At the DFT (r2SCAN) level, TiW3CN3 (#38) shows a D(E) averaged from about 0.2 eV below to about 0.2 eV above EF of 0.291 states/eV per atom.